Formula, Symmetry, System, Method, Substitution energy E_sub [eV]
TiNbMoGa, No. 99, "lead replacing gallium, site fraction 1/8", PBEsol, 1.59
La2PtAuZn4, No. 38, "cobalt replacing platinum, site fraction 1/4", PBEsol, 1.96
CdIn4Sb4S, No. 8, "germanium replacing antimony (site 4 of 4), site fraction 1/12", PET-OMAD-S (machine-learned potential), 0.88
Sc2Ni5Cu5, No. 47, "hafnium replacing scandium (next to 10 Cu and 8 Ni), site fraction 1/4", MACE-MPA-0 (machine-learned potential), 0.30